{"formula": "orthorhombic B2NP", "sg": "Pmn2_1, No. 31", "xc": "PBEsol", "G_VRH [GPa]": 204.1, "Hill Young's modulus E_H [GPa]": 471.6, "VRH Poisson's ratio": 0.155, "hardness (Vickers, empirical estimate) [GPa]": 30.82, "longitudinal acoustic velocity (polycrystalline average) [km/s]": 12.43, "transverse sound velocity v_t of the polycrystalline aggregate [km/s]": 7.942}
{"formula": "orthorhombic Ca4SiGeO8", "sg": "F222, No. 22", "xc": "rigid-ion Morse (force field)", "G_VRH [GPa]": 39.85, "Hill Young's modulus E_H [GPa]": 105.0, "Γ-point frequency of the computational cell's topmost phonon branch [cm-1]": 921.0, "VRH Poisson's ratio": 0.317, "longitudinal acoustic velocity (polycrystalline average) [km/s]": 6.691, "transverse sound velocity v_t of the polycrystalline aggregate [km/s]": 3.462}